Computed values

Q: What does PBEsol give for NbC (P63/mmc)?
A: The E_form is -0.6 eV atom⁻¹.
In experiments on NbC (Fm-3m), the formation enthalpy is -138.9 kJ/mol, or -0.7198 eV/atom (298 K).